{"compound": "Ca2MgWO6", "space_group": "Fm-3m", "method": "DFT-PBEsol", "calculated direct gap E_g,dir [eV]": 2.902}
{"compound": "PbMgSe2", "space_group": "P3m1", "system": "on the lattice of PbCdSe2", "method": "rev-vdW-DF2", "mean nearest-neighbour (NN) spacing [Å]": 2.739, "mean radius of the first coordination shell around the magnesium site [Å]": 2.776}
{"compound": "CaPbTe2", "space_group": "P4/mmm, no. 123", "system": "+2.4% biaxial strain in the (001) plane", "method": "DFT (LDA)", "cell volume per atom [A^3/atom]": 32.7}
{"compound": "KCaCO3F", "space_group": "P-6m2", "system": "-2.4% biaxial strain in the (0001) plane", "method": "HSE06@PBE", "calculated electronic band gap [eV]": 6.27}